| crystal | space group | case | functional | result |
|---|---|---|---|---|
| Sn<sub>3</sub>PbSi | R3m, no. 160 | on the lattice of Sn3GeSi | DFT (PBE) | avg. NN distance r<sub>NN</sub> 2.655 Å; average distance from the Pb site to its 4 nearest neighbors 2.762 Å |
| In<sub>2</sub>AuSn | P3m1, no. 156 | on the lattice of In2CuSn | DFT (PBE) | avg. NN distance r<sub>NN</sub> 2.942 Å; average distance from the Au site to its 6 nearest neighbors 2.857 Å |
| NbAsI | P-6m2, no. 187 | on the lattice of NbPI | rev-vdW-DF2 | avg. NN distance r<sub>NN</sub> 2.748 Å; average distance from the As site to its 4 nearest neighbors 2.722 Å |
| Pt4RuMoSi6 | Pm | +2.25% shear, axes [010] and [001] | DFT (PBEsol) | avg. NN distance r<sub>NN</sub> 2.419 Å; shortest Pt–neighbor distance in the first coordination shell 2.360 Å; maximum first-shell Pt–neighbour separation r<sub>max</sub> 2.953 Å |
| Sb<sub>2</sub>SeTe<sub>2</sub> | - | nanosheet, -0.5% biaxial strain in its plane | DFT (PBE) | avg. NN distance r<sub>NN</sub> 2.970 Å; vertical height h between the lowest and highest atoms 7.319 Å; shortest Se–neighbor distance in the first coordination shell 2.834 Å; maximum first-shell Se–neighbour separation r<sub>max</sub> 2.834 Å |
| Ta<sub>2</sub>NbMoC<sub>4</sub> | C2/m, no. 12 | +1.5% biaxial strain in the (100) plane, other dimensions held | DFT (PBEsol) | avg. NN distance r<sub>NN</sub> 2.209 Å; shortest Mo–neighbor distance in the first coordination shell 2.235 Å; maximum first-shell Mo–neighbour separation r<sub>max</sub> 2.245 Å |
| TaVN<sub>2</sub> | P3m1, no. 156 | -3% uniaxial strain along [0001], other dimensions held | r2SCAN meta-GGA | avg. NN distance r<sub>NN</sub> 1.992 Å; shortest V–neighbor distance in the first coordination shell 1.911 Å; maximum first-shell V–neighbour separation r<sub>max</sub> 2.071 Å |
| VMoTe<sub>4</sub> | P-6m2, no. 187 | on the lattice of TaMoTe4 | rev-vdW-DF2 | avg. NN distance r<sub>NN</sub> 2.730 Å; average distance from the V site to its 6 nearest neighbors 2.713 Å |